Calculated properties

Formula & Space group & Theory & Remark & Result \\
\hline
Cu2GeS3 & Imm2 & r²SCAN with spin–orbit coupling & The undoped crystal's own electrons and holes change the coefficient by 10 μV/K or more up to 10²⁰ per cm³ at 300 K, up to 10²⁰ at 600 K and up to 10²¹ at 900 K, and the second set's often at heavier doping and lower temperature too. Those values, of which some even have their sign reversed, hang on the overlap, and on giving electrons and holes the same relaxation time. r2SCAN can close a real gap. HSE06 gives these bands a gap of 0.65 eV & n$_i$ at 300 K 2.7e+19 cm⁻³; n$_i$ at 600 K 7.5e+19 cm⁻³; n$_i$ at 900 K 1.5e+20 cm⁻³ \\
Hg$_2$MgSe$_2$S & #36 & r²SCAN with spin–orbit coupling & The undoped crystal's own electrons and holes change the coefficient by 10 μV/K or more up to 10¹⁸ per cm³ at 900 K, and the second set's often at heavier doping and lower temperature too. Those values hang on the gap, and on giving electrons and holes the same relaxation time. r2SCAN usually makes a gap too narrow. HSE06 gives these bands a gap of 1.21 eV & n$_i$ at 600 K 1.1e+16 cm⁻³; n$_i$ at 900 K 2.7e+17 cm⁻³ \\
PbS & Pnma & HSE06 with spin–orbit coupling & - & n$_i$ at 600 K 1.3e+14 cm⁻³; n$_i$ at 900 K 2.4e+16 cm⁻³ \\
Ba$_3$BN$_3$ & #123 & HSE06 with spin–orbit coupling & - & n$_i$ at 900 K 2.8e+16 cm⁻³ \\